Computed values

Task: estimate the GGA-PBEsol result for Fr$_{3}$CsH$_{4}$O$_{4}$ (P1).
Answer: shear modulus (Hill average) 10.97 GPa, Young's modulus (Hill average) 28.40 GPa, highest zone-centre vibration of the computed cell 3333 cm⁻¹, energy of mixing from FrHO and CsHO in the Cmc21 structure 0.924 meV/atom, Poisson's ratio (Hill average) 0.295 and longitudinal speed of sound in a polycrystal 2.402 km/s

Q: What does GGA-PBEsol give for the (100) surface of VPd2 (Immm) (12.1 Å film)?
A: The calculated band gap is 0.0 eV.

Q: What does GGA-PBEsol give for the (1 0 0) face of NiTaO$_{4}$ (I4$_{1}$md) (9.8 Å thin film) (remark: doubtful: two programs disagree under PBEsol)?
A: The net moment is 0.2 μB per atom.

Q: What does vdW-DF-C09 give for the (311) surface of L12 TiIr3 (Pm-3m) (5.8 Å film)?
A: The work function is 4.4 eV.

Task: estimate the r²SCAN result for a V$_\text{K}$[0] center in KAgO$_{2}$ (Pmmm) (32-atom cell, μ$_{i}$ = μ$_{i}$(pure element)).
Answer: defect formation energy 3.9 eV

Q: What does N12 give for an Ag$_\text{Mo}$ center (11-fold site) in MoAl$_{4}$ (Cm) (1-in-6 replacement)?
A: The density of states within about 0.4 eV of the Fermi level is 0.259 states/eV per atom.

Q: What does GGA-PBEsol give for ZrTaAg (P4/nmm)?
A: The energy of formation is -0.1 eV per atom.

Task: estimate the r2SCAN+rVV10 result for AuCoO2 (R-3m).
Answer: energy of formation -1.0 eV per atom

Q: What does r²SCAN give for a Mn$_\text{Nb}$ center in NbW$_{3}$ (P4$_{2}$/mmc) (1-in-8 replacement)?
A: The density of states within about 0.4 eV of the Fermi level is 0.583 states/eV per atom.

Task: estimate the rMS-RPBEl result for the (10-11) surface of RhPt (R-3m) (9.4 Å film).
Answer: density of states within about 0.2 eV of the Fermi level 1.711 states/eV per atom

Task: estimate the HSE result for the (1 1 0) face of La$_{3}$Cu (P4/mmm) (5.1 Å thin film).
Answer: density of states within about 0.2 eV of the Fermi level 1.048 states/eV per atom

Q: What does GGA-PBEsol give for RhCuNi$_{2}$Pd$_{2}$ (I4mm)?
A: The density is 10.96 g/cm³, the mean distance to the nearest neighbour is 2.570 Å, the lattice constant a is 3.754 Å, the lattice constant c is 21.36 Å, the mean distance from Ni to its 12 nearest neighbours is 2.606 Å and the mean distance from Cu to its 12 nearest neighbours is 2.617 Å.

Q: What does SevenNet-l3i5 (machine-learned potential) give for RhNiCu$_{2}$ (C2/m)?
A: The bulk modulus is 185 GPa.

Q: What does LDA give for the (10-10) face of Ti$_{6}$In$_{2}$N (P-3m1) (15.3 Å thin film)?
A: The work function is 4.3 eV.

Q: What does r²SCAN give for a B$_\text{C}$ center (site 4 of 4) in ordered Ta$_{1.75}$Nb$_{0.25}$C (P3m1) (8.33% B substitution)?
A: The lattice constant a is 3.117 Å, the lattice constant c is 19.83 Å, the mean distance from the doped site to its 6 nearest neighbours is 2.220 Å and the change in volume per atom is 0.472 %.

Task: estimate the r2SCAN+rVV10 result for a Ge$_\text{Al}$ center in WAlO$_{4}$ (C2/m) (1-in-6 replacement).
Answer: calculated widest gap near the Fermi level 0.964 eV and calculated gap between filled and empty levels 0.264 eV

Q: What does SevenNet-0 (machine-learned potential) give for a C$_\text{N}$ center (site 2 of 3) in In$_{6}$N$_{3}$PAs$_{2}$ (Cm) (1-in-9 replacement)?
A: The substitution energy is 1.6 eV.

Task: estimate the optPBE-vdW result for Mg2AuAl (Fmmm).
Answer: density of states within about 0.4 eV of the Fermi level 0.364 states/eV per atom and energy of mixing from Mg3Al and Au3Al in the I4/mmm structure -243.9 meV/atom

Task: estimate the GGA-PBEsol result for a Pb$_\text{Na}$ center (site 1 of 2) in KNa$_{2}$LaCl$_{6}$ (R3) (1-in-6 replacement).
Answer: substitution energy 3.5 eV

Task: estimate the HSE result for Na$_{4}$AlGa$_{3}$P$_{4}$H$_{4}$ (Cm) (remark: doubtful: it includes the strain energy of another functional's geometry).
Answer: energy of mixing from NaAlPH and NaGaPH in the P63mc structure 0.612 meV/atom

Task: estimate the BEEF-vdW result for Heusler DyPd2Sn.
Answer: density of states within about 0.4 eV of the Fermi level 1.557 states/eV per atom, spin polarisation near the Fermi level -68.40 % and largest spin moment on one atom 4.588 μB
When DyPd2Sn (Fm-3m) is measured, the ordered moment is 6.7 μB (L2_1 (Heusler), for Dy).

Q: What does MACE-MPA-0 (machine-learned potential) give for S substituting for C in Hf4TiC2N3 (Immm) (1 in 6)?
A: The substitution energy is 0.6 eV.

Q: What does r²SCAN give for a neutral Pd vacancy in Ti2Pd2Ni2InAl (P-4m2) (32-atom cell, from the pure elements)?
A: The defect formation energy is 1.5 eV.

Task: estimate the PET-OMat-S (machine-learned potential) result for a Ge$_\text{Ni}$[0] center (4-fold site) in Ca$_{2}$AuNi$_{3}$Ge$_{4}$ (P-4m2) (30-atom cell, μ$_{i}$ = μ$_{i}$(pure element)).
Answer: defect formation energy 0.1 eV

Task: estimate the PET-MAD-S 1.6+D3(BJ) (machine-learned potential) result for an In$_\text{Mg}$[0] center in spinel magnesium indium selenide (28-atom cell, μ$_{i}$ = μ$_{i}$(pure element)).
Answer: defect formation energy 1.7 eV

Q: What does r²SCAN give for the (11-20) face of V$_{2}$SiN$_{2}$S$_{2}$ (P-6m2) (4.5 Å thin film)?
A: The mean distance to the nearest neighbour is 1.965 Å, the distance between the film's outermost nuclei is 4.870 Å and the shortest distance between two atoms is 1.659 Å.

Q: What does r²SCAN give for the (0 0 1) face of IrGe$_{4}$ (Ccce) (11.4 Å thin film)?
A: The density of states within about 0.2 eV of the Fermi level is 0.407 states/eV per atom.

Task: estimate the LDA result for a P$_\text{N}$ center (site 1 of 3) in Al$_{5}$BN$_{3}$As$_{3}$ (P3m1) (1-in-12 replacement).
Answer: density of states within about 0.4 eV of the Fermi level 0.102 states/eV per atom

Q: What does LDA give for the (1 0 0) face of AgIBr$_{2}$ (C2/m) (7.4 Å thin film)?
A: The electron affinity is 5.3 eV.

Q: What does HSE give for the (11-20) face of RbScS$_{2}$ (R-3m) (7.6 Å thin film)?
A: The calculated band gap is 3.2 eV.

Task: estimate the MS2 result for a V$_\text{Se}$[0] center in a sheet of Mg$_{2}$SeI$_{2}$ (35 atoms/cell).
Answer: ionization potential 4.9 eV

Q: What does M06-SX give for a P$_\text{Ga}$[0] center (next to 4 P) in Ga$_{6}$P$_{4}$SbAs (C222) (48 atoms/cell)?
A: The calculated widest gap near the Fermi level is 0.825 eV and the calculated gap between filled and empty levels is 0.825 eV.